Within RPBE, the (210) surface of LaRhSi (P213) (remark: on (210), nearest to Si) is found to have a DFT-RPBE N2 dissociation barrier relative to the adsorbed molecule of 0.62 eV.
Within RPBE, the (1 0 1) face of PtSiY (Pnma) is found to have a DFT-RPBE N2 dissociation barrier relative to the adsorbed molecule of 0.82 eV, a RPBE molecular adsorption energy of N2 of -0.27 eV and a RPBE energy of N2 fragments coadsorbed on neighboring sites of 0.12 eV.
The (1 1 1) face of AuGdNi4 (F-43m) was studied in RPBE, where its DFT-RPBE N2 dissociation barrier relative to the adsorbed molecule equals 3.06 eV, its activation barrier E_a for dissociating gaseous N2 on the surface, calculated with the RPBE functional equals 2.28 eV, its RPBE energy of N2 fragments coadsorbed on neighboring sites equals 2.12 eV, its E_TS for N2 dissociation in RPBE equals 2.28 eV and its RPBE molecular adsorption energy of N2 equals -0.78 eV.
The (0 1 0) face of GaLa2Rh2 (Cmce) was studied in RPBE, where its DFT-RPBE N2 dissociation barrier relative to the adsorbed molecule equals 1.25 eV, its activation barrier E_a for dissociating gaseous N2 on the surface, calculated with the RPBE functional equals 0.78 eV, its RPBE energy of N2 fragments coadsorbed on neighboring sites equals -1.06 eV, its E_TS for N2 dissociation in RPBE equals 0.78 eV and its RPBE molecular adsorption energy of N2 equals -0.47 eV.
The (1 1 0) face of HfHoN2 (P4/mmm) was studied in RPBE, where its DFT-RPBE N2 dissociation barrier relative to the adsorbed molecule equals 2.84 eV, its activation barrier E_a for dissociating gaseous N2 on the surface, calculated with the RPBE functional equals 2.56 eV, its E_TS for N2 dissociation in RPBE equals 2.56 eV and its RPBE molecular adsorption energy of N2 equals -0.28 eV.